CuScO₂ [No. 160]
functional: r2SCAN
remark: doubtful: it includes the strain energy of another functional's geometry
formation energy: -2.25 eV per atom

La₂FeAlO₆ [No. 148], -1.5% biaxial strain in the (0001) plane
functional: PBE
remark: not the ground state
lattice constant a: 5.454 Å
lattice constant c: 13.50 Å
density: 6.542 g/cm³
mean distance to the nearest neighbour: 2.019 Å
shortest distance from Al to its first shell of neighbours: 1.907 Å
longest distance from Al to its first shell of neighbours: 1.907 Å

Cu₅NiO₄ [No. 31]
functional: PBE+U
formation energy: -0.59 eV per atom

In₂CrO₆ [No. 162], +3% uniaxial strain along [0001], other dimensions held
functional: PBEsol
computed smallest direct gap: 0.650 eV

HfZrTi₄N₆ [No. 12]
functional: PBEsol
bulk modulus: 284 GPa

GaAlNP [No. 25], +1% biaxial strain in the (001) plane, other dimensions held
functional: PBE
remark: doubtful
density of states within about 0.2 eV of the Fermi level: 0.029 states/eV per atom

MgCuPBr [No. 123]
functional: LDA
volume: 17.7 Å³ per atom

VOBr, sheet
functional: WC
magnetic moment: 0.67 μB per atom

Ba₂FeTe₃ [No. 174]
functional: PBEsol
volume: 47.6 Å³ per atom

Zr4O7S [Pmm2]
functional: MACE-MPA-0 (machine-learned potential)
volume: 13.4 Å³ per atom

CaGa2 [P63/mmc]
functional: optB88-vdW
remark: doubtful: the pseudopotential, basis or grid may have caused an error
lowest optical phonon at the zone centre (negative if imaginary): 126.2 cm⁻¹

GaB₆P₇ [No. 160]
functional: MACE-MPA-0 (machine-learned potential)
remark: without LO-TO splitting
highest zone-center phonon: 611 cm⁻¹

Ag₂In₂SeTe₃ [No. 5], +2.4% biaxial strain in the (001) plane, other dimensions held
functional: PET-MAD-S 1.6+D3(BJ) (machine-learned potential)
energy relative to the unstrained cell: 10.48 meV/atom
mean in-plane stress, positive in tension: 2.098 GPa

PdPtTe2 [P-3m1]
functional: PBE
density of states within about 0.2 eV of the Fermi level: 0.521 states/eV per atom
mean Fermi velocity: 5.584 10⁵ m/s

Cs₂ClBr [No. 123], +3% biaxial strain in the (001) plane
functional: PBEsol
electron effective mass: 0.33 electron masses

ZrNb₂V₃N₆ [No. 156], +2% uniaxial strain along [0001], other dimensions held
functional: RPBE
density of states within about 0.4 eV of the Fermi level: 0.422 states/eV per atom
energy relative to the unstrained cell: 7.036 meV/atom
uniaxial stress, positive in tension: 11.31 GPa